DFT results

With HISS, we obtain for V2MoMn (space group No. 123) a density of states within about 0.4 eV of the Fermi level of 0.498 states/eV per atom.

Calculations on Ag2Ge4Sb5As (space group No. 8) with DFT-PBEsol yield a density of states within about 0.4 eV of the Fermi level of 0.213 states/eV per atom, a shear modulus (Hill average) of 19.28 GPa, a Young's modulus (Hill average) of 51.67 GPa, a Poisson's ratio (Hill average) of 0.340, a longitudinal speed of sound in a polycrystal of 3.699 km/s and a transverse speed of sound in a polycrystal of 1.823 km/s.

Calculations on Pt2Pd2Ag (space group No. 12) with DFT-PBEsol yield a density of states within about 0.4 eV of the Fermi level of 1.383 states/eV per atom and a highest zone-centre vibration of the computed cell of 218.4 cm⁻¹.

Calculations on Zr3Ir6Fe2Co (space group No. 12) with DFT-r2SCAN (remark: doubtful: it relaxed to a cell whose proportions differ from the given one's by over 8%) yield a density of states within about 0.4 eV of the Fermi level of 0.620 states/eV per atom, a spin polarisation near the Fermi level of -44.59 %, a highest zone-centre vibration of the computed cell of 257.1 cm⁻¹, a largest spin moment on one atom of 3.321 μB and an energy of mixing from ZrIr2Co and ZrIr2Fe in the P4/mmm structure of -14.26 meV/atom.

Calculations on LaLuAg2Cu2Zn6 (space group No. 44) (-1.6% biaxial strain in the (010) plane) with DFT-PBEsol yield a density of states within about 0.4 eV of the Fermi level of 0.438 states/eV per atom, an energy relative to the unstrained cell of 4.903 meV/atom and a mean in-plane stress, positive in tension of -3.041 GPa.

With DFT-PBEsol, we obtain for NiPt5Cu4Ga2 (space group No. 12) (at 4 GPa) a density of states within about 0.4 eV of the Fermi level of 0.443 states/eV per atom.

Calculations on CaRhN (space group No. 131) with MS-B86bl yield a density of states within about 0.4 eV of the Fermi level of 0.428 states/eV per atom.

Calculations on La4BiSbO4 (space group Cmmm) with DFT-r2SCAN yield a density of states within about 0.4 eV of the Fermi level of 0.169 states/eV per atom, a highest zone-centre vibration of the computed cell of 526.9 cm⁻¹ and an energy of mixing from La2BiO2 and La2SbO2 in the I4/mmm structure of 0.454 meV/atom.

Calculations on FeCo2Ni5 (space group P2/m) with DFT (LDA) yield a density of states within about 0.4 eV of the Fermi level of 1.285 states/eV per atom, a spin polarisation near the Fermi level of -51.62 % and a largest spin moment on one atom of 2.541 μB.

With DFT-PBEsol, we obtain for SrRhSn (space group No. 129) a density of states within about 0.4 eV of the Fermi level of 0.723 states/eV per atom.

Calculations on YCuIn3 (space group No. 42) with DFT (LDA) yield a density of states within about 0.4 eV of the Fermi level of 0.290 states/eV per atom.

With mBEEF, we obtain for VW (space group No. 65) a density of states within about 0.4 eV of the Fermi level of 0.905 states/eV per atom.